Simulation summary

Al4SbPAs2 in Pm, No. 6, uniaxial [001] strain of -0.75%
functional: GFN1-xTB (tight binding)
volume: 22.3 Å³ per atom

Cd2MgSeTe2 in P3m1, +1% biaxial strain in the (0001) plane
functional: SevenNet-l3i5+D3(BJ) (machine-learned potential)
volume: 32.3 Å³ per atom